[r2SCAN] non-crystalline InGaZnO4 formed by cooling at 270 kelvin per picosecond, O atom (bonded to 2 In, 1 Ga and 1 Zn; 2.80 Å from the defect) at an O vacancy holding one H (charge -1; as H on metal; the missing O was bonded to 2 In and 2 Zn; nearest metals Zn at 1.9 Å, In at 2.0 Å, In at 2.5 Å, Zn at 2.8 Å and In at 3.5 Å) (remark: such values missed their lab check; a learned potential made the glass; metals trap two of the electrons, and in HSE06 such forms are almost never as stable as charge +1; includes a lasting rearrangement of the glass; the sign means little, as η is near 1): C_Q (e²qQ/h) of ¹⁷O = 2.55 MHz, asymmetry parameter η of the electric field gradient tensor = 0.97